| compound | symmetry | system | method | average nearest-neighbor distance [Å] | vertical distance between the film's topmost and bottommost nuclei [Å] | smallest interatomic separation [Å] |
|---|---|---|---|---|---|---|
| Bi1 Ge1 Pt2 | Pbcm | (100) facet, 7.8 Å thick film | r2SCAN | 2.569 | 6.207 | 2.454 |
| Rh1 V1 | P2/m | (001) facet, 6.5 Å thick film | r2SCAN | 2.576 | 4.270 | 2.558 |
| Br2 Cl4 Cs2 Te1 | I4/mmm | (100) facet, 11.3 Å thick film | HSE06 | 2.830 | 11.25 | 2.498 |
| Ba1 Cu1 Zn2 | R3m | (11-20) facet, 8.6 Å thick film | r2SCAN | 2.661 | 7.376 | 2.448 |